First-principles data

| crystal | case | functional | remark | result |
|---|---|---|---|---|
| (0001) surface of β-Si3N4 bearing 6.0 NH2 and 6.0 NH per square nanometer | band of the antisymmetric N-H stretch of weakly hydrogen-bonded NH2 bonded to Hf and Si (the higher in wavenumber of 2 such; one mode per cell) at the reacting site before the step N-HfCl(NH2)2* + NH3 → N-Hf(NH2)3* + HCl (earlier: HfCl4 binds at N-H and loses Cl as HCl, then NH3 replaces the grafted group's Cl with NH2, releasing HCl (twice)), 1.5 nm² supercell | PBEsol | not checked against measurements; rough, from few k-points | in-plane IR intensity per cell (x + y) 100 km/mol |
| OH-terminated amorphous SiO2 (4.1 OH nm⁻²) | band of the scissor of CH2 bonded to two C (mixed with the antisymmetric deformation of CH3 bonded to C; one mode per cell) at the reacting site before the step O-H* + O-Si(nPr)Cl2* → (O)2Si(nPr)Cl* + HCl (earlier: Si(nPr)Cl3 binds at O-H and loses Cl as HCl), 1.5 nm² supercell | rev-vdW-DF2 | not checked against measurements; one small patch, and a learned potential made the glass | IR intensity per cell with the field normal to the surface 0.0 km/mol |
| hydroxylated (0001) surface of α-Al2O3 at a bridging OH coverage of 15.3 nm⁻² | band of the symmetric C-H stretch of CH2 bonded to two C (one mode per cell) at the reacting site after the step O-H* + Ru(EtCp)2 → O-Ru(EtCp)* + EtCpH, 1.4 nm² supercell | r²SCAN+rVV10 | not checked against measurements; the product may have lower forms | IR intensity per cell with the field normal to the surface 4.6 km/mol |
| hydroxylated monoclinic HfO2(001), with 7.6 bridging OH per nm² | band of the bend of OH bonded to two Hf (the highest in wavenumber of 3 such; one mode per cell) at the reacting site after the step O-H* + O-MoO2Cl* → (O)2MoO2* + HCl (earlier: MoO2Cl2 binds at O-H and loses Cl as HCl), 1.1 nm² cell | r²SCAN+rVV10 | not checked against measurements; the product may have lower forms | IR intensity per cell with the field normal to the surface 0.1 km/mol |
| Si(110) slab with H atoms on the remaining surface sites | band of the Si-C stretch of CH3 bonded to Si (one mode per cell) at the reacting site after the step Ga(CH3)3(g) → Ga(CH3)2* + CH3* (at two bonded surface atoms (bare Si and bare Si)), 1.3 nm² supercell | rev-vdW-DF2 | not checked against measurements; the product may have lower forms | IR intensity per cell with the field normal to the surface 0.6 km/mol |
| bare Ir(111) | band of the symmetric C-H stretch of CH2 bonded to C and Ir (mixed with the antisymmetric C-H stretch of CH3 bonded to C; one mode per cell) at the reacting site before the step Et* + H* → C2H6 (earlier: C2H6 dissociates at a bond to H), 1.0 nm² cell | rev-vdW-DF2 | not checked against measurements | IR intensity per cell with the field normal to the surface 7.9 km/mol |
| adsorbate-free (-111) face of monoclinic-phase ZrO2 | band of the symmetric C-H stretch of CH3 bonded to Si (3 modes per cell) at the reacting site after the step SiMe3(NMe2) → SiMe3* + NMe2*, 1.3 nm² supercell | r²SCAN+rVV10 | not checked against measurements; the product may have lower forms | IR intensity per cell with the field normal to the surface 0.6 km/mol |
| GaN(10-10), clean surface | band of the antisymmetric Ga-N stretch of N bonded to three Ga and Si (mixed with the Ga-N stretch of N bonded to two C and Ga; the lower in wavenumber of 2 such; one mode per cell) at the reacting site after the step SiMe3(NMe2) → SiMe3* + NMe2*, 1.0 nm² supercell | PBEsol | not checked against measurements; the product may have lower forms; rough, from few k-points | in-plane IR intensity per cell (x + y) 160 km/mol |
| amorphous InGaZnO4 with 6.9 OH per nm² | band of the bend of OH bonded to two Zn (one mode per cell) at the reacting site before the step O-HfCl3* + H2O → O-HfCl2(OH)* + HCl (earlier: HfCl4 binds at O-H and loses Cl as HCl), 1.2 nm² cell | PBEsol | not checked against measurements; one small patch, and a learned potential made the glass; other bonds also changed, which the equation doesn't show | IR intensity per cell with the field normal to the surface 8.0 km/mol |
| ruthenium(0001) carrying a quarter monolayer of oxygen in hcp hollows, (2×2) | band of the symmetric N-C stretch of CH3 bonded to N (one mode per cell) at the reacting site after the step SiMe3(NMe2) → SiMe3* + NMe2*, 1.0 nm² supercell | r²SCAN+rVV10 | not checked against measurements; the product may have lower forms | IR intensity per cell with the field normal to the surface 8.2 km/mol |
| clean Co(0001) | band of the C-C stretch of CH bonded to two C (mixed with the bend of CH bonded to two C and Co; the 4th highest in wavenumber of 4 such; one mode per cell) at the reacting site after the step aniline → NHPh* + H* (aniline dissociates at a bond to H), 0.8 nm² supercell | r²SCAN+rVV10 | not checked against measurements; the product may have lower forms | IR intensity per cell with the field normal to the surface 1.3 km/mol |
| clean Mo(110) | band of the symmetric C-H stretch of CH3 bonded to three Mo (one mode per cell) at the reacting site after the step NMe2* → NMe* + CH3* (earlier: NMe2 is adsorbed alone), 1.1 nm² supercell | PBEsol | not checked against measurements; the product may have lower forms | IR intensity per cell with the field normal to the surface 0.6 km/mol |